With HSE06-D3(BJ)//r2SCAN+rVV10 with a ωB97M-V cluster correction, we obtain for the reaction N-SiH2(NEt2)* + NH3 + NH3 → N-SiH2(NH2)* + HNEt2 + NH3 (co-reactant's ligand exchange; following N-H* + SiH2(NEt2)2 → N-SiH2(NEt2)* + HNEt2; the grafted Si is bonded to one NH of the surface) on β-Si3N4(0001) with 6.0 NH2 and 6.0 NH per nm² (1.50 nm² cell) (remark: not checked against measurements) a coadsorption energy of both molecules in the pre-reaction state, negative when bound of -0.67 eV, a net energy change from isolated reactants to isolated products of 0.15 eV, a net energy change for adsorption plus surface reaction, starting from separated reactants and excluding product desorption of -0.61 eV and a ΔE_des of both gas products of 0.76 eV.